{"compound": "Sc4RhPd3", "space_group": "P4/mmm, tetragonal", "method": "r2SCAN meta-GGA", "heat of formation [eV atom⁻¹]": -0.97}
{"compound": "Zr4AlC2Sb", "space_group": "P-6m2", "system": "(11-20) surface, 5.0 Å film", "method": "DFT-LDA", "remark": "doubtful: it includes the strain energy of another functional's geometry", "surface energy σ [J m⁻²]": 2.13}
{"compound": "ordered Ba0.5Ca0.5Mg2Au3", "space_group": "I4/mmm, tetragonal", "method": "PET-OMat-S (machine-learned potential)", "bulk elastic modulus [GPa]": 59}
{"compound": "K4H3F", "space_group": "I4/mmm, tetragonal", "system": "(100) slab, slab thickness = 11.0 Å", "method": "HSE06 hybrid DFT", "calculated minimum direct band gap [eV]": 3.954}